First-principles data

formula; space group; theory; remark; B/G; speed of sound (longitudinal) [km/s]; transverse wave speed c_T [km/s]; mean sound velocity v_m [km/s]; characteristic Debye temperature Θ [K]; minimum lattice thermal conductivity [W/m·K]
Ca2F6Ni; P4_2/mnm, #136; r2SCAN+U; -; 2.97; 6.14; 2.96; 3.32; 409; 1.1
Mg2Na3NpS6; C2/m, #12; r2SCAN; -; 1.74; 4.92; 2.81; 3.12; 339; 0.78
Ba2Mn2S5; P4/mmm; r2SCAN; metallic, and in good metals electrons carry most of the heat; 2.90; 4.34; 2.11; 2.37; 244; 0.57
NiRuY2; Fm-3m, #225; r2SCAN; metallic, and in good metals electrons carry most of the heat; 2.06; 4.79; 2.60; 2.90; 321; 0.77
IrPS; P213; r2SCAN; -; 1.47; 6.47; 3.87; 4.28; 515; 1.3
Rh3Zn2Si2; R-3m; r2SCAN; metallic, and in good metals electrons carry most of the heat; 3.10; 5.51; 2.62; 2.94; 363; 1.0
O5PW; C2/c, #15; r2SCAN+U; -; 1.33; 5.31; 3.25; 3.59; 463; 1.2
BiNaO8Se2; C2/m, #12; r2SCAN; -; 1.52; 3.31; 1.96; 2.17; 258; 0.64
cadmium germanium nitride; I-42d, #122; r2SCAN; -; 2.21; 6.22; 3.30; 3.69; 467; 1.3
As2MnO6; P-31m, #162; r2SCAN+U; -; 2.02; 6.94; 3.79; 4.23; 575; 1.7
CuNbS2; P6_3/mmc, #194; r2SCAN; -; 2.81; 5.63; 2.76; 3.10; 353; 0.90
MgPTe3; R-3, #148; r2SCAN+rVV10; -; 1.49; 3.09; 1.84; 2.04; 195; 0.39